Calculated properties

Q: What does PBEsol + Kubo-Greenwood give for random substitution of copper by fluorine in monoclinic CuAl (C2/m) (6.0 per 100 lattice sites, or 12% of the Cu sites, atoms at rest, averaged over directions) (remark: many defects may have changed form on relaxing)?
A: The residual resistivity is 65.7 μΩ cm and the residual resistivity per defect concentration is 11 μΩ cm per % of sites.

Q: What does HSE06 on r²SCAN+rVV10 geometries give for polar orthorhombic (Pca21) ZrO2 with Ga on 6.25% of the cation sites and compensating vacancies on 1.56% of the O sites ((111) film at +2% biaxial strain, one quasi-random Zr30Ga2O63 cell, lowest unconstrained path found for polarization reversal in 32 formula units) (remark: not checked against measurements; the saddle is unconfirmed; may be too low)?
A: The switching barrier is 59.9 meV per formula unit.